DFT results

r²SCAN+rVV10 run on a 6-atom Pd cluster on hydroxylated monoclinic HfO2(-111), with 2.3 terminal OH and 2.3 bridging OH per nm², lowest flat-lying form finished: minimum intra-cluster Pd-Pd bond length = 2.46 Å, d_min to surface O = 2.10 Å, net Bader charge of the cluster = 0.02 e, sum of the Hirshfeld spin moments of the cluster atoms = 0.0 μ_B, adhesion energy of the cluster to the support, without cluster relaxation energy (positive = attractive) = 5.84 eV
r²SCAN+rVV10 run on 6-atom palladium cluster adsorbed on the α-cristobalite SiO2(101) surface bearing 2.4 trimethylsiloxy and 2.4 OH groups per nm², lowest heaped or upright form (remark: may include a change of the surface itself; an atom lies within the surface) finished: minimum intra-cluster Pd-Pd bond length = 2.53 Å, d_min to surface H = 2.02 Å, net Bader charge of the cluster = 0.07 e, sum of the Hirshfeld spin moments of the cluster atoms = 1.9 μ_B, adhesion energy of the cluster to the support, without cluster relaxation energy (positive = attractive) = 2.65 eV